{"formula": "vanadium aluminum oxide VAlO3", "sg": "P21/m, #11", "case": "(001) face, 14.0 Å thick", "xc": "hybrid DFT (HSE06)", "remark": "not the ground state", "ionisation energy [eV]": 7.23}
{"formula": "tin nickel fluoride Sn2NiF6", "sg": "P-3, #147", "case": "(10-10) face, 15.2 Å thick", "xc": "DFT (r2SCAN)", "ionisation energy [eV]": 6.37}
{"formula": "strontium hafnium telluride Sr2HfTe4", "sg": "Pbam, #55", "case": "(010) face, 6.6 Å thick", "xc": "TASK", "ionisation energy [eV]": 4.47}
{"formula": "Cd2Zn3S3Se2", "sg": "R3m, #160", "case": "(11-20) face, 6.0 Å thick", "xc": "hybrid DFT (HSE06)", "ionisation energy [eV]": 6.42}
{"formula": "cesium silver gold telluride Cs2AgAuTe2", "sg": "P-6m2, #187", "case": "(11-20) face, 4.7 Å thick", "xc": "TASK", "ionisation energy [eV]": 3.64}
{"formula": "ordered SnS0.25Se1.75", "case": "atomically thin sheet", "xc": "hybrid DFT (HSE06)", "remark": "doubtful", "ionisation energy [eV]": 6.60}
{"formula": "GaAlNAs", "sg": "Pmn21, #31", "case": "(100) face, 8.7 Å thick", "xc": "r2SCAN+D4", "ionisation energy [eV]": 5.31}
{"formula": "Pt2SSe2Te", "sg": "P21", "case": "sheet, 2 layers", "xc": "rev-vdW-DF2", "remark": "doubtful", "ionisation energy [eV]": 5.71}